Calculated properties

| Crystal | Symmetry | Theory | Spin wave stiffness [meV Å²] | Exchange stiffness [pJ/m] |
|---|---|---|---|---|
| Hf2CrCo3 | R-3m | r2SCAN meta-GGA | 346 | 8.7 |
| Rb3Li2F6 | Fmmm | r2SCAN meta-GGA | 114 | 0.26 |
| Sr3TaO6 | C2/m | r2SCAN meta-GGA | 587 | 1.5 |
| Na3Ca2PdO6 | C2/m | r2SCAN meta-GGA | 436 | 1.2 |
| quadruple perovskite CaCu3Ru4O12 | - | r2SCAN meta-GGA | 405 | 4.0 |
| CrSeS | P21/m | r2SCAN meta-GGA | 428 | 6.9 |
| SrCa2SbO6 | R-3 | r2SCAN meta-GGA | 534 | 1.5 |
| V5Sb4 | I4/m | r2SCAN meta-GGA | 997 | 12 |
| PbBiOsO6 | P-31c | r2SCAN meta-GGA | 1100 | 3.3 |
| LiTlOs2O8 | C2/m | r2SCAN meta-GGA | 33 | 0.13 |
| V4Ru5Ga | P4/mmm | r2SCAN meta-GGA | 539 | 4.0 |
| Ba3YRh2O9 | P-3m1 | r2SCAN meta-GGA | 408 | 2.4 |